According to PBEsol ΔSCF on r2SCAN+rVV10 geometries, a surface Ir atom (bonded to 9 Ir, and to N of the adsorbate; 1.1 Å below the adsorbate-free surface's top heavy atom) beside intact adsorbed trisilylamine on Ir(111) with one fcc-bound O atom per four top-layer Ir atoms (2×2 periodicity) (adsorbed at a surface density of 0.98 × 10¹⁴ per cm²) (remark: its lab check passed, but had no case like this; at best metastable, as a reacted form is lower) has an Ir 4f7/2 core-level binding energy relative to EF (calibrated against one experimental peak) of 60.36 eV and a ΔBE(Ir 4f7/2) vs. the substrate peak of -0.44 eV.